First-principles data

crystal & system & theory & remark & difference of the Ta 4f binding energy from that of gaseous TaF5 (the solid's counted from the Fermi level, and the gas's from the vacuum level) [eV] & core-level Ta 4f binding-energy shift (relative to the mean line inside the electrode without the defect) [eV] \\
\hline
amorphous HfO2 between TaN(001) electrodes with 4.8 more O per nm² & Ta atom (bonded to 5 N at 2.21 to 2.26 Å and 1 Ta at 2.87 Å; 3.0 Å from the defect's centre; 2.1 Å into the electrode from the electrode's outer plane) at O on N's site (0.9 Å outside the electrode's outer plane) in a stack & LAK ΔSCF on r²SCAN geometries & atoms' shifts narrowly missed their lab check; one small model of the interface; the stack has a lower, rebuilt form & -12.05 & -0.27 \\